Computed values

HSE06 (partly with r2SCAN force constants) + T-matrix and Boltzmann transport run on MgO, Re at the Mg position, charge -1, no free-carrier scattering, 1e20 defects/cm³ (remark: the same calculation in r2SCAN missed its lab check on dopants that give free carriers; the defect's scattering is probably a little low) finished: reduction of the lattice thermal conductivity at 300 K = 39 %, added thermal resistivity at 300 K = 12 m K/kW
PBEsol (partly with r2SCAN force constants) + T-matrix and Boltzmann transport run on diamond (C), substitutional Ba atom, charge -2, no free-carrier scattering, 1e20 defects/cm³ (remark: the same calculation in r2SCAN missed its lab check on dopants that give free carriers; from a small supercell, whose images affect the defect strongly) finished: reduction of the lattice thermal conductivity at 300 K = 84 %, added thermal resistivity at 300 K = 2.2 m K/kW
r2SCAN + T-matrix and Boltzmann transport run on ZnTe, Mg at the Zn position, neutral, 1e20 defects/cm³ (remark: this method missed its lab check; the change in the bonds probably reaches beyond the atoms calculated) finished: reduction of the lattice thermal conductivity at 300 K = 10 %, added thermal resistivity at 300 K = 6.2 m K/kW
PBEsol (partly with r2SCAN force constants) + T-matrix and Boltzmann transport run on ZnO, Fe at an interstitial site, charge +3, 5 unpaired electrons, no free-carrier scattering, 1e20 defects/cm³, averaged over directions (remark: the same calculation in r2SCAN missed its lab check on dopants that give free carriers; the defect's scattering is probably a little low; leaves out scattering by the defect's spin or reorientation) finished: reduction of the lattice thermal conductivity at 300 K = 54 %, added thermal resistivity at 300 K = 25 m K/kW